Task: estimate the DFT-r2SCAN result for cubic AuBaSi (P2₁3, #198).
Answer: density 7.57 g/cm³, energy above competing phases 13 meV/atom, cohesive energy 4.07 eV/atom and states at Fermi level 0.34 per eV per atom